Q: What does our DFT code (PBEsol+U) give for a hole carrier in the rutile phase of SnO2?
A: The self-localization energy is 1.00 eV, the migration barrier is 0.484 eV and the photoionization energy of the trapped carrier is 2.48 eV.

Q: What does our DFT code (PBEsol with a tuned U) give for a hole in MgO under strains of +0.5% and 0%?
A: The self-localization energy is 0.295 eV, the migration barrier is 0.389 eV and the photoionization energy of the trapped carrier is 1.89 eV.

Q: What does VASP (tuned hybrid, single points) give for an excess hole in strained corundum-type In2O3 (ε = +1%, −1%)?
A: The self-localization energy is 0.438 eV, the migration barrier is 0.240 eV and the photoionization energy of the trapped carrier is 1.70 eV.

Task: estimate the VASP (tuned hybrid, single points) result for an excess hole in strained corundum-type Al2O3 (ε = −1%, −2%).
Answer: self-localization energy 0.648 eV, migration barrier 0.268 eV and photoionization energy of the trapped carrier 2.60 eV